First-principles data

Li2Ga2S2TeSe in C2 was studied in PET-OMAD-S+D3(BJ) (machine-learned potential), where its Hill-averaged shear modulus GH equals 17.86 GPa, its E_Hill equals 47.01 GPa, its highest Γ-point phonon frequency of the simulation cell equals 407.5 cm-1, its formation energy referenced to the I212121 phases of LiGaSTe and LiGaSSe equals 2.634 meV per atom, its Poisson's ratio (Voigt–Reuss–Hill average) equals 0.316 and its polycrystalline P-wave velocity equals 4.028 km/s.
TiPdCuIn in F-43m was studied in PET-OMat-S (machine-learned potential), where its Hill-averaged shear modulus GH equals 32.29 GPa, its E_Hill equals 89.29 GPa, its elastic constant C11 equals 139.3 GPa, its elastic constant C12 equals 120.5 GPa, its elastic constant C44 equals 68.89 GPa and its Poisson's ratio (Voigt–Reuss–Hill average) equals 0.383.